First-principles data

At the HSE level, Cu2CdSiTe2S2 (Fmm2, No. 42) shows a calculated density of 5.152 g/cm³, a mean NN distance of 2.361 Å, an a-axis length of 8.179 Å, a lattice parameter b of 8.335 Å, a c-axis length of 11.10 Å and a mean S–neighbor distance (4 nearest neighbors) of 2.390 Å.

According to r²SCAN, Ba2Ga3Si (P6/mmm, No. 191) has a calculated density of 5.095 g/cm³, a mean NN distance of 2.845 Å, an a-axis length of 8.666 Å, a c-axis length of 5.131 Å, a mean Si–neighbor distance (3 nearest neighbors) of 2.477 Å and a mean Ga–neighbor distance (3 nearest neighbors) of 2.510 Å.

At the r²SCAN level, ordered AgAlTe0.5Se1.5 (C2, No. 5) shows a calculated density of 5.050 g/cm³, a mean NN distance of 2.494 Å, an a-axis length of 12.64 Å, a lattice parameter b of 6.042 Å, a c-axis length of 6.164 Å and a β angle of the conventional unit cell of 117.7 degrees.

At the r²SCAN level, Mg2SnS3O (Cm) shows a calculated density of 3.090 g/cm³, a mean NN distance of 2.237 Å, an a-axis length of 14.47 Å, a lattice parameter b of 3.652 Å, a c-axis length of 5.802 Å and a β angle of the conventional unit cell of 101.6 degrees.

At the GGA-PBEsol level, Cd6S2TeSe3 (Cm, No. 8) shows a calculated density of 5.474 g/cm³, a mean NN distance of 2.590 Å, an a-axis length of 22.28 Å, a lattice parameter b of 4.293 Å, a c-axis length of 7.413 Å and a β angle of the conventional unit cell of 109.3 degrees.

At the r²SCAN level, ordered Si1.5Ge1.5N4 (Cc, No. 9) shows a calculated density of 4.327 g/cm³, a mean NN distance of 1.752 Å, an a-axis length of 7.951 Å, a lattice parameter b of 13.84 Å, a c-axis length of 5.779 Å and a β angle of the conventional unit cell of 90.56 degrees.

At the r²SCAN level, Zr6FeIn2 (P-62m) shows a calculated density of 7.146 g/cm³, a mean NN distance of 2.836 Å, an a-axis length of 8.121 Å, a c-axis length of 3.388 Å and a mean distance d_avg of the 6 nearest atoms from the Fe site of 2.582 Å.

At the r²SCAN level, ordered Hf0.5Ti0.5Al3 (P4/mmm, No. 123) shows a calculated density of 5.002 g/cm³, a mean NN distance of 2.807 Å, an a-axis length of 4.008 Å, a c-axis length of 8.024 Å and a mean distance d_avg of the 12 nearest atoms from the Hf site of 2.860 Å.

At the HSE level, CaTaNO2 (P4mm) shows a calculated density of 6.635 g/cm³, a mean NN distance of 2.020 Å, an a-axis length of 3.850 Å, a c-axis length of 4.509 Å and a mean distance d_avg of the 12 nearest atoms from the Ca site of 2.891 Å.

According to r²SCAN, Li7Zn (Fm-3m, No. 225) has a calculated density of 1.300 g/cm³, a mean NN distance of 2.952 Å, an a-axis length of 8.349 Å and a mean distance d_avg of the 12 nearest atoms from the Li site of 2.952 Å.

According to GGA-PBEsol, CrWCl4F2 (P-1) has a calculated density of 4.417 g/cm³, a mean NN distance of 2.162 Å, an a-axis length of 5.772 Å, a lattice parameter b of 5.813 Å, a c-axis length of 6.056 Å and a mean F–neighbor distance (2 nearest neighbors) of 1.972 Å.

According to r²SCAN, ordered Mg0.5Cd0.25Zn0.25Se0.5S0.5 (Cm, No. 8) has a calculated density of 3.844 g/cm³, a mean NN distance of 2.454 Å, an a-axis length of 15.11 Å, a lattice parameter b of 4.076 Å, a c-axis length of 7.095 Å and a β angle of the conventional unit cell of 117.5 degrees.